Computed values

compound, case, functional, remark, Fermi contact term a_iso for ⁶⁷Zn [MHz], ⁶⁷Zn hyperfine principal value (smallest in magnitude) [MHz], ⁶⁷Zn hyperfine tensor eigenvalue of second-largest magnitude [MHz], principal value of A(⁶⁷Zn) with the largest magnitude [MHz]
amorphous oxide of Ga and Zn in the atomic ratio 1:2, "Zn atom (neighbours O at 2.00, 2.00, 2.02, 2.13 and 2.23 Å; nearest metal Ga at 2.99 Å; 4.88 Å from the defect) at an O vacancy holding one H (charge 0; as H on metal; the missing O was bonded to 1 Ga and 2 Zn; nearest metals Zn at 1.7 Å, Ga at 1.9 Å, Zn at 2.3 Å, Zn at 3.2 Å and Zn at 3.4 Å)", LAK on r2SCAN geometries, not checked against measurements; a learned potential made the glass; it may ionize in a larger cell; the isotropic part lacks core polarization; this form is never the stable one in HSE06, 16.1, 15.2, 15.5, 17.7